1. amorphous Al57Ta43 oxide: r2SCAN+rVV10 (remark: a learned potential made the glass) mass density ρm 5.803 g/cm³, Young's modulus 116 GPa, mean cationic coordination number ⟨CN⟩ 4.98, mean bond length 1.879 Å, formation energy per atom -3.11 eV/atom
2. amorphous As2Se3: r2SCAN+D3 (remark: a learned potential made the glass) formation energy per atom -0.0199 eV/atom
3. amorphous Sr-doped ZrO2 (19 cation % Sr): r2SCAN with HSE06's shift (remark: a learned potential made the glass) calculated Tauc-plot optical bandgap 5.21 eV, index of refraction at 633 nm 2.086
4. amorphous Ti-Ta-O (cation ratio Ti:Ta = 73:27): r2SCAN+rVV10 (remark: a learned potential made the glass) mass density ρm 5.240 g/cm³, Young's modulus 117 GPa, mean cationic coordination number ⟨CN⟩ 5.65, mean bond length 1.950 Å, formation energy per atom -3.21 eV/atom